Simulation summary

clean TiN(100) surface, bis(ethylcyclopentadienyl)ruthenium adsorbed on a full inhibitor layer of imidazole (bound by imidazole → C3H3N2* + ½ H2; 3.9 per nm²), less one molecule per cell,, surface cell area 1.78 nm²
functional: transition-state theory on rev-vdW-DF2//r²SCAN+rVV10
remark: not checked against measurements; the inhibitors move aside, over an unknown barrier; with estimated vibrations
molecular desorption activation energy from the local Arrhenius slope at 250 °C: 1.27 eV
log10 of the molecular desorption rate constant in s⁻¹ at 150 °C: 2.7
log10 of the molecular desorption rate constant in s⁻¹ at 250 °C: 5.6
log10 of the molecular desorption rate constant in s⁻¹ at 350 °C: 7.6

amorphous HfO₂ with 6.7×10¹⁴ OH/cm², trichloro(cyclopentadienyl)hafnium adsorbed on a full inhibitor layer of acetylacetone (enol) (bound by Hacac + OH* → C5H7O2* + H2O; 3.3 per nm²), less one molecule per cell,, in-plane cell area 1.19 nm², pressure of the gas 10 Pa
functional: transition-state theory on rev-vdW-DF2//r²SCAN+rVV10
remark: not checked against measurements; one patch of a glass that a learned potential made; with estimated vibrations
log10 θ_mol,eq (fractional, non-reactive) at 250 °C: -10.6

methylated amorphous SiO2 (a model of SiOCH), with 2.8 Si-CH3 and 1.4 OH per nm², carrying the product of O-H* + Mo(cht)(CO)3 → O-Mo(CO)3(cht·H)*, reaction Mo(CO)3(cht·H)* + H2 → Mo(CO)2(cht·H)(H2)* + CO, surface cell area 1.45 nm²
functional: r²SCAN+rVV10
remark: one patch of a glass that a learned potential made; the precursor's own reaction is doubtful; the slab may have a lower form
final-state (FS) bond length of the new Mo–H bond: 1.99 angstrom